{"compound": "gallium mononitride", "space_group": "P63mc", "system": "Ga vacancy at the threading screw (c-type) dislocation, b = [0001], line direction [0001], lowest-energy core found, one defect every 10.4 Å along the line", "method": "r2SCAN meta-GGA", "remark": "this method missed its lab check in Si", "defect–dislocation binding energy at E_F = E_V + 1.02 eV, positive for attraction [eV]": 6.47, "defect–dislocation binding energy at E_F = E_V + 2.25 eV, positive for attraction [eV]": 4.41}
{"compound": "α-quartz SiO2(0001) slab with a geminal hydroxyl coverage of 9.7 OH/nm²", "system": "ordered monolayer of the aminosilane C12H29NSi (O-H* + R-SiMe2(NMe2) → O-SiMe2R* + HNMe2, R = octyl), grafting density 3.25 molecules/nm², 2 per simulation cell", "method": "rev-vdW-DF2", "remark": "this kind of calculation missed its lab check; such changes were mostly too negative", "coating-induced work function change Δφ from the vacuum level shift under flat-band conditions [eV]": -1.41}
{"compound": "titanium(III) nitride", "space_group": "Fm-3m", "system": "[211] tensile deformation with full transverse and shear relaxation", "method": "r2SCAN meta-GGA", "remark": "not checked against measurements", "ε_eng at peak tensile stress [%]": 15}
{"compound": "a-InGaZnO4 obtained at a quenching rate of 270 K ps⁻¹", "system": "Ga atom (neighbours O at 1.83, 1.86, 1.88 and 1.95 Å; nearest metal Ga at 2.96 Å; 2.15 Å from the defect) at an O vacancy (charge +2; the missing O was bonded to 1 In, 2 Ga and 1 Zn; nearest metals Ga at 2.1 Å, In at 2.2 Å, Ga at 2.3 Å, Zn at 2.4 Å and Ga at 3.6 Å)", "method": "HSE06 ΔSCF on r2SCAN geometries", "remark": "not checked against measurements; a learned potential made the glass; without the cell's charged background, about 0.2 eV higher per unit of positive charge", "Ga 2p core-level binding energy shift relative to the Ga average in the defect-free film [eV]": 1.01}
{"compound": "the reaction CH3CH(CH3)O* → CH3C(CH3)O* + H* on Rh(111)", "method": "optB88-vdW//rev-vdW-DF2", "remark": "not checked against measurements", "reaction energy for separately adsorbed reactants and products [eV]": -0.01}
{"compound": "wet-etch step in which aqueous HF breaks the Si-H bond of Si(OSiH3)(SiH3)2-H (cluster model for native oxide on silicon)", "system": "3 extra explicit H2O, [etchant] = 1 M, associative pathway", "method": "ωB97M-V/C-PCM//B3LYP-D4", "remark": "this method missed its lab check; the change with temperature is unreliable", "decadic logarithm of the Eyring–Polanyi rate per bond in s⁻¹ at 80 °C with etchant at 1 mol dm⁻³": -0.7}
{"compound": "Cl atom transfer from adsorbed SiClF3 to the Si-terminated NbSi2(10-12) surface, leaving SiF3*", "method": "r2SCAN+rVV10//rev-vdW-DF2", "remark": "the same calculation in rev-vdW-DF2 missed its lab check", "barrier height from the adsorbed reactant to the transition state [eV]": 0.52, "energy of the activated complex relative to the reactant in the gas phase [eV]": 0.22}
{"compound": "conversion of adsorbed CH3CH2OH and adsorbed iodine into adsorbed CH3CH2O and adsorbed HI on Mo(110)", "method": "optB88-vdW//rev-vdW-DF2", "remark": "not checked against measurements", "reaction energy for separately adsorbed reactants and products [eV]": 0.81}
{"compound": "CrB-type YGe", "space_group": "Cmcm", "system": "r2SCAN-optimized geometry with lattice parameters c < a < b", "method": "HSE06 hybrid DFT", "average Fermi velocity [×10⁵ m/s]": 6.44}
{"compound": "Si0.5Ge0.5(100)(2×1) with one F per dimer atom", "system": "etch step (*Ge)2GeF2 + HF(g) → (*Ge)GeF3 + *GeH (HF breaking the Ge-Ge back bond; once the site has reacted with 1 F2), 1.22 nm² supercell", "method": "rev-vdW-DF2//r2SCAN+rVV10", "remark": "r2SCAN+rVV10 missed its lab check on barriers; one random arrangement of the alloy", "energy barrier from the adsorbed state [eV]": 1.76, "transition state energy with respect to the separated reactants [eV]": 1.30, "reverse activation barrier, E_a,rev [eV]": 1.26}
{"compound": "polar orthorhombic (Pca21) HfO2 with Sc on 6.25% of the cation sites and compensating vacancies on 1.56% of the O sites", "system": "(001) film at +2% biaxial strain, one quasi-random Hf30Sc2O63 cell", "method": "HSE06 on r2SCAN+rVV10 geometries", "remark": "not checked against measurements", "calculated VBM–CBM gap (counting any defect levels) [eV]": 5.1}
{"compound": "near-interface O vacancy in Si4O5N2/Si(001)", "system": "a-Si4O5N2 side, 2.7 Å from interface 2, site with 2 Si nearest neighbors", "method": "HSE06 hybrid DFT", "remark": "one site in one model; one charge is only metastable; this method missed its lab check", "E_t − E_v (+1/0), Si [eV]": -0.61, "E_C − E_t (+1/0, Si) [eV]": 1.73, "Fermi level above the amorphous Si4O5N2 VBM at which charge states +1 and 0 have equal formation energy [eV]": 1.69, "trap level (+1/0) below E_C of a-Si4O5N2 [eV]": 4.31}
{"compound": "benzaldehyde adsorbed on amorphous HfO2 with 6.7 OH per nm²", "system": "0.84 intact molecules per nm²", "method": "r2SCAN+rVV10", "remark": "one small patch, and a learned potential made the glass", "substrate deformation energy E_def,sub [eV]": 0.22, "deformation energy of the adsorbate [eV]": 0.04, "interaction energy of the deformed adsorbate and surface [eV]": -1.66, "nonlocal vdW term of the adsorption energy [eV]": -0.56}
{"compound": "VSi2", "space_group": "P6222", "system": "Co on Si's site", "method": "RPBE", "remark": "not checked against measurements; it's magnetic in only some functionals", "ΔE_f relative to the most stable Co site (V-rich limit set by E_f = 0 for a native defect) [eV]": 0.00, "ΔE_f relative to the most stable Co site (Si-rich limit set by E_f = 0 for a native defect) [eV]": 3.78, "defect formation energy relative to the lowest-energy Co site, with chemical potentials halfway between their extremes [eV]": 1.35}
{"compound": "neutral Sr atom interacting with a neutral Tl atom in vacuum", "system": "pair energy minus the sum of the isolated-atom energies, lowest state found", "method": "scalar-relativistic MP2", "remark": "not checked against measurements", "potential energy of interaction with the atoms 1 Å apart [eV]": 275.4}
{"compound": "the gas-phase abstraction TiCl4 + SiCl3 → TiCl3 + SiCl4", "method": "ωB97X-D3(BJ)", "ΔS_rxn at 298 K and 1 bar [J/(mol K)]": -5.4, "ΣZPE(products) − ΣZPE(reactants) [kJ mol⁻¹]": 0.6}
{"compound": "germanium", "system": "substitutional Nb, net spin moment: 1 μB for charge 0, 2 μB for charge -1", "method": "HISS", "remark": "from an extrapolated curve; such barriers missed their lab check, and real ones can be far lower", "height of the crossing point above the initial-state minimum in the configuration coordinate diagram, hole capture at q = -1 [eV]": 0.43}
{"compound": "interstitial H near the interface of amorphous HfO2 on amorphous InGaZn4O7", "system": "1.1 Å into the amorphous HfO2 from interface 1, bonded to 1 O at charge +1, bonded to 1 Hf + 1 Zn at charge -1", "method": "HSE06 hybrid DFT", "remark": "one site in one model", "net spin moment, q = +1 [μ_B]": 0.00, "nearest-neighbor distance of the H atom, to O, charge state +1 [Å]": 0.993, "partial charge of the hydrogen atom from intrinsic atomic orbitals, charge state +1 [e]": 0.36}
{"compound": "aqueous-phase [Hf(O2)(OH)3(H2O)2]−", "system": "distorted pentagonal bipyramidal, singlet, ligand bound by 2 O; ligand, in any protonation state: peroxide", "method": "ωB97M-V/SMD//B3LYP-D4 with no outer waters", "lowest Wiberg bond order from Hf to the ligand's O": 0.60, "highest Wiberg bond order from Hf to the ligand's O": 0.64, "smallest WBI between Hf and coordinated OH⁻": 0.67, "highest WBI among the Hf–OH bonds": 0.70, "lowest Hf–H2O bond order (Wiberg)": 0.25, "highest Wiberg bond index (WBI) between Hf and a coordinated water molecule": 0.26}
{"compound": "amorphous Ga-Zn oxide (Ga:Zn = 2:1)", "system": "O atom (neighbours Ga at 1.88 Å (which has 3 O), Ga at 1.89 Å (4 O), Zn at 2.09 Å (4 O); 3.22 Å from the defect) at an O vacancy (charge +1; the missing O was bonded to 2 Ga and 1 Zn; nearest metals Ga at 1.9 Å, Zn at 2.3 Å, Ga at 2.4 Å, Ga at 2.9 Å and Ga at 3.3 Å)", "method": "r2SCAN meta-GGA", "remark": "a learned potential made the glass; this form is never the stable one in HSE06", "local s spin magnetization inside the PAW sphere [electrons]": 0.003, "p component of the local spin magnetization in the PAW sphere [electrons]": 0.051}
{"compound": "FE-phase HfO2 (Pca21) with [La] = 6.25% of cation sites, compensating [V_O] = 1.56% of O sites and the dopants filling consecutive cation c-planes one by one", "system": "lowest unconstrained ferroelectric switching pathway identified for 32 f.u., Hf30La2O63 supercell, zero external stress", "method": "HSE06 on r2SCAN+rVV10 geometries", "remark": "not checked against measurements", "energy barrier for polarization reversal [meV per formula unit]": 39.7}
{"compound": "reaction in water in which the HO2⁻ anion oxidizes the Ge–H bond of Ge(OH)3-H", "system": "microsolvated by 3 additional H2O, c(etchant) = 1 mol/L, oxidation in multiple steps", "method": "ωB97M-V/SMD//B3LYP-D4", "remark": "this method missed its lab check; probably too high, as this functional overestimates saddles with a long O-O bond", "electronic energy of the second transition state relative to the separated reactants (H-O forms, Ge-H breaks and O-O breaks) [kJ/mol]": 33.5}
{"compound": "abstraction reaction HfCl4 + SiCl3 → HfCl3 + SiCl4 in the gas phase", "method": "transition-state theory with Eckart tunneling on ωB97M-V//ωB97X-D3(BJ)", "remark": "not checked against measurements; strong spin-orbit coupling is left out", "log10 per-collision reaction probability (HPL, 100 °C)": -10.0, "log10 per-collision reaction probability (HPL, 200 °C)": -9.1, "log10 per-collision reaction probability (HPL, 300 °C)": -8.4, "log10 per-collision reaction probability (HPL, 400 °C)": -8.0}
{"compound": "amorphous InGaO_x (In/Ga = 1/1)", "system": "O atom (bonded to 1 In and 2 Ga; 2.81 Å from the defect) at an O vacancy (charge +2; the missing O was bonded to 2 In and 1 Ga; nearest metals In at 2.1 Å, In at 2.4 Å, Ga at 2.6 Å, Ga at 3.6 Å and In at 3.7 Å)", "method": "LAK on r2SCAN geometries", "remark": "such values missed their lab check; a learned potential made the glass; includes a lasting rearrangement of the glass", "¹⁷O quadrupolar coupling constant C_Q [MHz]": 5.99}
{"compound": "gas-phase reaction MoOF4 + Si(OH)(OSiH3)3 → MoO(OSi(OSiH3)3)F3 + HF", "system": "second reactant: a molecular model of a lone silanol; surface modeled: silica", "method": "PW6B95-D3(BJ)//ωB97X-D3(BJ)", "remark": "not checked against measurements; the new group bends back onto the metal, which a surface may not allow", "enthalpy change of the reaction at 298 K [kJ mol⁻¹]": -20.9}
{"compound": "clean (-111)-oriented monoclinic ZrO2 surface", "system": "surface Zr atom (bonded to 8 O; 4.6 Å below the adsorbate-free surface's top heavy atom; one of 2 alike) beside reacted F2 (split into 2 × F (on Zr)), surface coverage 0.75 nm⁻²", "method": "r2SCAN+rVV10", "remark": "other products may be lower", "length of the shortest zirconium–oxygen bond [Å]": 2.07, "longest Zr-O bond distance [Å]": 2.26}
{"compound": "two-dimensional CuInP2S6 monolayer of the CuInP2S6 type", "system": "in a form with no polar shift, on the polar form's lattice", "method": "r2SCAN meta-GGA", "remark": "not checked against measurements", "relative energy with respect to the polar structure [meV per 10-atom cell]": 307.36}
{"compound": "copper dialuminide", "space_group": "I4/mcm", "system": "unsupported 3-nm-thick nanosheet with (101) faces, made, 48 atomic layers, Al termination top and bottom, bulk-truncated d_12(Al–Cu) = 0.34 Å", "method": "r2SCAN meta-GGA", "remark": "not checked against measurements", "energy per atom relative to the bulk crystal at 0 K [eV atom⁻¹]": 0.073, "excess energy per unit nominal surface area at 0 K [J/m²]": 1.22}
{"compound": "perovskite SrHfO3 with 1 Y and 1 Ta both substituting for Hf per 8 formula units", "system": "lowest arrangement found, stress-free, space group P-1, pseudocubic axes a ≤ b ≤ c, single domain at 0 K and fixed strain", "method": "DFT-LDA", "remark": "not checked against measurements", "large-signal ε_r (E ∥ a, ±1 MV/cm)": 36.8, "field-induced polarization along a at 1 MV/cm [μC/cm²]": 3.17, "energy-storage density W at E = 1 MV/cm (E ∥ a) [J/cm³]": 1.57}
{"compound": "hydroxylated α-Al2O3(0001) surface with 15.3 bridging OH groups per nm²", "system": "loss peak (mostly the O-H stretch of OH bonded to two Al) in the infrared difference spectrum (after less before, reacting groups only, field normal to the surface, 20 cm-1 line width) of the step O-H* + SiH2Cl2 → O-SiH2Cl* + HCl, 1.4 nm² surface cell", "method": "r2SCAN+rVV10", "remark": "such values missed their lab check in r2SCAN+rVV10; the product may have lower forms", "harmonic frequency [cm⁻¹]": 3865}
{"compound": "bare C54-TiSi2(001) versus amorphous SiO2 with 4.1 OH per nm²", "system": "initial uptake of tricarbonyl(trimethylenemethane)ruthenium after the inhibitor aniline (100 Pa; a layer with a one-molecule gap in each cell wherever it stays), precursor at 10 Pa", "method": "transition-state theory on rev-vdW-DF2//r2SCAN+rVV10 (no better than guessing on published processes)", "remark": "this method missed its lab check on sticking probabilities; first steps on ideal surfaces, not a film's selectivity; one patch of a glass that a learned potential made; the limits are for a further step that takes 1 s or no time; the reference surface relaxed to a lower form; the slab has a lower form; this approach missed its lab check on selectivity; uptake on TiSi2(001) is rough", "lower limit of the base-10 logarithm of the rate of uptake on TiSi2(001) relative to that on SiO2 at 150 °C": -17.3, "lower limit of the base-10 logarithm of the rate of uptake on TiSi2(001) relative to that on SiO2 at 250 °C": -16.8, "lower limit of the base-10 logarithm of the rate of uptake on TiSi2(001) relative to that on SiO2 at 350 °C": -16.3, "upper limit of log10 of the uptake rate on TiSi2(001) over that on SiO2 at 150 °C": -7.8, "upper limit of log10 of the uptake rate on TiSi2(001) over that on SiO2 at 250 °C": -4.3, "upper limit of log10 of the uptake rate on TiSi2(001) over that on SiO2 at 350 °C": -1.6}
{"compound": "amorphous In-Ga-Zn oxide (In:Ga:Zn = 1:2:1)", "system": "O atom (bonded to 1 In and 2 Ga at 1.85 to 2.09 Å), defect-free, quenched sample 4", "method": "LAK on r2SCAN geometries", "remark": "such values missed their lab check; a learned potential made the glass", "¹⁷O quadrupolar coupling constant C_Q [MHz]": 5.52}